Computed values

When a shorted FeCAP made of (001)-oriented Pca21 Hf0.5Zr0.5O2 and Mo(110) electrodes (8 cation planes thick, ordered alloy, bcc Mo strained to fit the film, abrupt single-domain model, polarization counted from cubic fluorite, with Ti in place of the metal of the electrode's first plane at its top interface, at the bottom electrode) is calculated with r2SCAN+rVV10 (remark: this method missed its lab check; a band edge is near the Fermi level in r2SCAN+rVV10, so carriers may spill into the film; includes any change in the interface's bonding), the effective screening length is -0.015 angstrom.

When a tetragonal P4mm PbZr0.5Ti0.5O3(001) ferroelectric capacitor with Cr(001) electrodes under short-circuit boundary conditions (16 cation planes thick, ending in (Zr,Ti)O2 below and PbO above, ordered alloy, bcc Cr strained to fit the film, abrupt single-domain model, at the bottom electrode) is calculated with r2SCAN+rVV10 (remark: this method missed its lab check; sensitive to spin; carriers spilled into the film in r2SCAN+rVV10, so barriers and fields reflect a pinned band edge, not the interface; includes any change in the interface's bonding), the effective screening length is 0.031 angstrom.